First-principles data

Q: What does rev-vdW-DF2//r2SCAN+rVV10 give for the etch step (*O)SiF3 + Cl(g) → *O• + SiClF3(g) (Cl• breaking the last Si-O back bond, from the Si side; once the site has reacted with 1 HF) on α-quartz SiO2(0001) with 9.7 F per nm² (1.44 nm² cell) (remark: r2SCAN+rVV10 missed its lab check on barriers; semilocal DFT tends to lower or remove radicals' barriers)?
A: The activation barrier (from the adsorbed state) is 1.13 eV, the reverse barrier (from the adsorbed products) is 0.16 eV and the overall barrier (largest rise from any state to a later one, desorption included) is 1.32 eV.

Q: What does r2SCAN+rVV10 with HSE06 band edges give for N on Sb's site in Al4Sb3As [P-43m] (an ordered alloy, with the pure elements as reservoirs) (remark: not checked against measurements)?
A: The formation energy with Fermi level in mid gap is 0.04 eV and the most stable charge with Fermi level in mid gap is 0.00 e.

Task: estimate the r2SCAN + Kubo-Greenwood on PBEsol geometries result for I randomly substituted for Cu in cubic copper [Fm-3m] (concentration of 5.8 per 100 host sites, no thermal vibrations, isotropic average) (remark: the lattice partly rebuilt itself on relaxing; a cell changed shape, which a film might not allow; not fully relaxed).
Answer: residual resistivity 50.7 μΩ cm and residual resistivity per defect concentration 8.8 μΩ cm per % of sites

Q: What does LAK on r2SCAN geometries give for an O atom (neighbours In at 2.14 Å (which has 3 O), In at 2.18 Å (5 O), In at 2.19 Å (6 O), In at 2.39 Å (6 O); 2.81 Å from the defect) at an O vacancy holding one H (charge 0; as H on metal; the missing O was bonded to 2 In and 2 Ga; nearest metals Ga at 1.9 Å, Ga at 2.1 Å, In at 2.2 Å, In at 2.6 Å and Ga at 3.4 Å) in amorphous In-Ga oxide (In:Ga = 2:1) (remark: not checked against measurements; a learned potential made the glass; the structure isn't a minimum in HSE06; it may ionize in a larger cell; this form is never the stable one in HSE06)?
A: The isotropic ¹⁷O hyperfine coupling is -92.0 MHz, the principal ¹⁷O hyperfine value (smallest in size) is -78.0 MHz, the principal ¹⁷O hyperfine value (middle in size) is -78.0 MHz and the principal ¹⁷O hyperfine value (largest in size) is -121 MHz.